First-principles data

## tetragonal VMn₂Zn (P4/mmm, tetragonal), neutral vanadium-on-Zn antisite defect, 32-atom cell, μi = μi(pure element)
PBEsol results
remark: doubtful
defect formation energy: -0.50 eV

## monoclinic Li₂CuRhO₄ (P2/m, monoclinic)
PBEsol+DMFT results
largest lasting moment of a d shell in the paramagnet: 0.606 μB
largest instantaneous moment of a d shell: 1.368 μB

## monoclinic NbSnS₂Se₂ (C2/m, monoclinic)
r²SCAN+D3(BJ) results
energy of formation: -0.74 eV per atom

## trigonal Hf₂Nb₄CN₅ (P3m1, trigonal), neutral N-on-C antisite defect, calculated in a cell of 48 atoms
r2SCAN results
density of states within about 0.4 eV of the Fermi level: 0.288 states/eV per atom

## orthorhombic ScZnVO₄ (Imma, orthorhombic)
PBEsol results
density of states within about 0.4 eV of the Fermi level: 0.346 states/eV per atom
spin polarisation near the Fermi level: 92.94 %
largest spin moment on one atom: 1.526 μB

## cubic Ag₃AsO₄ (P4̄3n, cubic), substitutional Pt on the Ag site, substitution level 1/12
r2SCAN results
substitution energy: 1.45 eV

## orthorhombic ScHfGe₄(0 1 0) surface (Amm2, orthorhombic), slab thickness = 11.4 Å
HSE06 results
calculated band gap: 0.00 eV

## tetragonal SrMgGaGe₂ (I4̄m2, tetragonal)
PBEsol results
elastic constant C33: 82.99 GPa
elastic constant C44: 15.87 GPa
Poisson's ratio (Hill average): 0.317
longitudinal speed of sound in a polycrystal: 4.050 km/s
transverse speed of sound in a polycrystal: 2.096 km/s
elastic Debye temperature: 249.5 K

## MgZn5S3Te3 (P3m1)
HSE06 results
calculated widest gap near the Fermi level: 1.432 eV
calculated gap between filled and empty levels: 1.432 eV

## AgZnVO₄, (100) thin film, thickness of about 8 Å, with substitution of the outermost O by S
r2SCAN results
electron affinity: 4.89 eV

## orthorhombic Zr₅Ti₅Ge₆ (Amm2, orthorhombic)
HSEsol results
density of states within about 0.4 eV of the Fermi level: 0.412 states/eV per atom

## orthorhombic SrCO₃(1 1 0) surface (Ama2, orthorhombic), slab thickness = 5.4 Å
r2SCAN results
mean distance to the nearest neighbour: 1.504 Å
distance between the film's outermost nuclei: 5.514 Å
shortest distance between two atoms: 1.259 Å